Tl2SiSe3 (space group P-1), -0.8% biaxial strain in the (001) plane by HSE06 -> longest Si–neighbour distance in the first coordination sphere 2.321 Å, ε⊥ (normal to the (001) plane) 0.449 %
SiC (space group Imm2), at 16 GPa by r2SCAN -> longest Si–neighbour distance in the first coordination sphere 1.908 Å, volume strain εV -7.001 %
GeSi₅C₂ (space group Pmm2) by r2SCAN -> longest Si–neighbour distance in the first coordination sphere 2.288 Å
SnSiO₄ (space group Cmmm), (010) biaxial strain, ε = +3% by r2SCAN -> longest Si–neighbour distance in the first coordination sphere 1.894 Å, ε⊥ (normal to the (010) plane) -0.625 %
HP1-SiS2 (space group P21/c), +1.6% uniaxial strain along [010] by HSE06+D3 -> longest Si–neighbour distance in the first coordination sphere 2.133 Å
GdSiO (space group C2/m), uniaxially strained by +1% along [112̄0] by PBEsol -> longest Si–neighbour distance in the first coordination sphere 2.406 Å, average strain perpendicular to the loading direction -0.271 %
orthorhombic tridymite (SiO₂) (space group C222₁), (100) biaxial strain, ε = -2% by HSE06 -> longest Si–neighbour distance in the first coordination sphere 1.612 Å, ε⊥ (normal to the (100) plane) -0.971 %
wurtzite-kesterite Cu₂ZnSiS₄, (001) biaxial strain, ε = -1.5% by r2SCAN -> longest Si–neighbour distance in the first coordination sphere 2.146 Å, ε⊥ (normal to the (001) plane) 1.347 %
WSi₃C₄ (space group Amm2), (001) biaxial strain, ε = -4.5% by r2SCAN -> longest Si–neighbour distance in the first coordination sphere 1.931 Å, ε⊥ (normal to the (001) plane) 3.860 %
alpha-SrSiO3 (space group C2/c), +2.4% biaxial strain in the (001) plane by r2SCAN -> longest Si–neighbour distance in the first coordination sphere 1.680 Å, ε⊥ (normal to the (001) plane) -1.956 %
CaLaNi₂Si₄ (space group Amm2), P = 4 GPa by r2SCAN -> longest Si–neighbour distance in the first coordination sphere 2.396 Å, volume strain εV -3.442 %
Cu2CdSiSe4 (space group Pmn21), +2% uniaxial strain along [100] by HSE06 -> longest Si–neighbour distance in the first coordination sphere 2.298 Å, average strain perpendicular to the loading direction -0.643 %
shirokshinite (KNaMg₂Si₄O₁₀F₂), uniaxially strained by -1.5% along [100] by r2SCAN -> longest Si–neighbour distance in the first coordination sphere 1.645 Å, average strain perpendicular to the loading direction 0.375 %
Sn₂GeSi (space group Fmm2), (100) biaxial strain, ε = -1% by r2SCAN -> longest Si–neighbour distance in the first coordination sphere 2.608 Å, ε⊥ (normal to the (100) plane) 0.691 %
Cu₂CdSiS₂Te₂ (space group C2), uniaxially strained by -2% along [001] by HSE06 -> longest Si–neighbour distance in the first coordination sphere 2.160 Å, average strain perpendicular to the loading direction 0.770 %
Ga₄SiO₈ (space group C2/m), (001) biaxial strain, ε = +1.5% by r2SCAN -> longest Si–neighbour distance in the first coordination sphere 1.896 Å, ε⊥ (normal to the (001) plane) -1.002 %
SiSSe (space group C2/m), P = 1 GPa by HSE06+D3 -> longest Si–neighbour distance in the first coordination sphere 2.265 Å, volume strain εV -9.020 %
PdSiS3 (space group C2/m), -0.75% uniaxial strain along [010] by r2SCAN+rVV10 -> longest Si–neighbour distance in the first coordination sphere 2.151 Å, average strain perpendicular to the loading direction 0.240 %
Lu₂Si₂O₇ (space group C2/m), (100) biaxial strain, ε = -3% by r2SCAN -> longest Si–neighbour distance in the first coordination sphere 1.633 Å, ε⊥ (normal to the (100) plane) 2.484 %
SnSiGe₂ (space group Pm), uniaxially strained by +2% along [010] by r2SCAN -> longest Si–neighbour distance in the first coordination sphere 2.568 Å, average strain perpendicular to the loading direction -0.410 %
MnP-type NiSi (space group Pnma) by r2SCAN -> longest Si–neighbour distance in the first coordination sphere 2.648 Å
Mg₂SiO₄ (space group Cmc2₁) by r2SCAN -> longest Si–neighbour distance in the first coordination sphere 1.878 Å
orthorhombic PdSi, (001) biaxial strain, ε = -2% by r2SCAN -> longest Si–neighbour distance in the first coordination sphere 2.687 Å, ε⊥ (normal to the (001) plane) 2.127 %
Li₃Ti₃Ir₃SnSi₂ (space group Imm2), (100) biaxial strain, ε = +0.75% by HSE06 -> longest Si–neighbour distance in the first coordination sphere 2.627 Å, ε⊥ (normal to the (100) plane) -0.455 %